Calculated properties

| Crystal | Symmetry | Case | Method | Remark | Result |
|---|---|---|---|---|---|
| Zr2WO4(PO4)2 | Pbcn | Co on Zr's site, in the growth that favours it most | r2SCAN with HSE06 band edges | further charges may be stable | formation energy for EF in the middle of the band gap 1.94 eV |
| half-Heusler DyPdBi | - | interstitial hydrogen atom (H_{i}) | r2SCAN with HSE06 band edges | 4f levels left out | ε(−/0) − Ev 0.01 eV; Ec − ε(−/0) 0.23 eV |
| Mg4Ag2In5 | P2/m | (001) surface, terminated by half a layer of In over MgIn | r²SCAN | - | directionally averaged tensile surface stress 1.7 N/m |
| Sr3Ga2O6 | I4/mmm | nitrogen substitutional on oxygen (N_{O}), at (x, y, z) = (0, 0.5, 0.08), Wyckoff 8g | r2SCAN with HSE06 band edges | - | zero-phonon line energy E_ZPL for capture of a hole by the defect with charge -1 2.15 eV; lattice relaxation energy for hole capture by the -1 charge state 0.94 eV; avg. phonon energy (h⁺ capture at q = -1) 50 meV; lower limit on the Huang–Rhys factor for hole capture by a center of charge -1 19.0; ΔEb (classical, nonradiative hole capture, q = -1) 0.38 eV; peak emission energy Eem for hole capture at charge -1 (if radiative) 1.20 eV |